Calculated properties

Sc2WMn3 (space group C2/m)
functional: DFT-r2SCAN
V_zz at the Sc nucleus: 1.57 ×10²¹ V/m²
Sc-site field-gradient asymmetry parameter: 0.38
absolute value of the nuclear quadrupole coupling constant of scandium: 8.37 MHz
max. NQR freq. (Sc): 1.77 MHz
V_zz at the W nucleus: -14.5 ×10²¹ V/m²
W-site field-gradient asymmetry parameter: 0.41

Ba4AgF10 (space group R-3m)
functional: DFT-r2SCAN
average Bader volume of Ag: 15.7 Å^3
average Bader volume of Ba: 24.0 Å^3
average Bader volume of F: 15.8 Å^3

Y2RuIrGa4 (space group Amm2)
functional: DFT-r2SCAN
real relative permittivity (n² − k²) at 633 nm: 0.61
ε_2 at 633 nm: 15

Cs2CrF6 (space group Fm-3m)
functional: r2SCAN+U
μ_0M: 0.13 T

RbPuF6 (space group R-3)
functional: DFT-r2SCAN
enthalpy of formation: -3.41 eV atom⁻¹

CrZr3Se8 (space group R-3m)
functional: r2SCAN+rVV10
magnetic moment: 0.00 μB per atom

Y4GeAsTe2 (space group P2/m)
functional: r2SCAN+rVV10
average Bader volume of Y: 16.4 Å^3
average Bader volume of Ge: 35.3 Å^3
average Bader volume of As: 34.5 Å^3
average Bader volume of Te: 40.3 Å^3

ZnC8O4F4·4H2O (space group P-1)
functional: r2SCAN+rVV10
3d orbital population per Zn atom (occupied states): 10
band center ε_3d − E_VBM of occupied Zn states: -3.84 eV
1s orbital population per H atom (occupied states): 0.4
band center ε_1s − E_VBM of occupied H states: -7.41 eV
2p orbital population per C atom (occupied states): 2.1
band center ε_2p − E_VBM of occupied C states: -5.40 eV